DFT results

According to DFT (PBEsol), Li₂Se₃Ti (space group #44) (remark: doubtful) has a harmonic mean of the directional hole effective masses of 1.397 m_0.

At the HLE17 level, Ba₂CaO₄Zn (space group #65) shows a harmonic mean of the directional hole effective masses of 1.242 m_0.

According to DFT (PBEsol), TlMgAlCl6 (space group P312) (remark: doubtful) has a harmonic mean of the directional hole effective masses of 0.713 m_0.

According to DFT-LDA, ScSb3SeTe5 (space group Pm) has a harmonic mean of the directional hole effective masses of 0.125 m_0.

According to DFT (r2SCAN), I₆InNa₃ (space group #148) has a harmonic mean of the directional hole effective masses of 0.773 m_0 and a highest Gamma-point phonon wavenumber of the calculated cell of 149.6 1/cm.

At the rVV10 level, HfPt₂S₆ (space group #12) shows a harmonic mean of the directional hole effective masses of 1.227 m_0.

According to DFT (r2SCAN), KRb3Pd2H4 (space group Amm2) has a harmonic mean of the directional hole effective masses of 1.691 m_0, a highest Gamma-point phonon wavenumber of the calculated cell of 1681 1/cm and a mixing energy relative to Rb₂PdH₂ and K₂PdH₂ in the I4/mmm structure of 3.850 meV per atom.

According to DFT (PBEsol), BiKSSe (space group #8) has a harmonic mean of the directional hole effective masses of 0.429 m_0 and a highest Gamma-point phonon wavenumber of the calculated cell of 342.1 1/cm.

At the DFT (PBEsol) level, Br₃Cl₃Cs₂Ga₂ (space group #1) (remark: doubtful) shows a harmonic mean of the directional hole effective masses of 1.566 m_0.

According to DFT (r2SCAN), BrCl₃CsOP (space group #1) (remark: doubtful) has a harmonic mean of the directional hole effective masses of 6.623 m_0.

At the GLLB-SC level, AsBa₂Cd₄P₂Sb (space group #107) shows a harmonic mean of the directional hole effective masses of 0.362 m_0.

According to DFT (PBEsol), Cs2KInCl4 (space group P2/m) (remark: doubtful) has a harmonic mean of the directional hole effective masses of 1.265 m_0.

According to WC, RbScSbH (space group P3m1) (remark: doubtful) has a harmonic mean of the directional hole effective masses of 1.155 m_0.

At the rev-vdW-DF2 level, BaZrAsPO8 (space group Cm) (remark: doubtful) shows a harmonic mean of the directional hole effective masses of 4.242 m_0.

According to optB86b-vdW, MoW3N8 (space group P-6m2) has a harmonic mean of the directional hole effective masses of 0.446 m_0 and a mixing energy relative to MoN₂ and WN₂ in the P-6m2 structure of -0.550 meV per atom.

According to DFT (r2SCAN), AgAl₂LiS₄ (space group #82) has a harmonic mean of the directional hole effective masses of 1.594 m_0.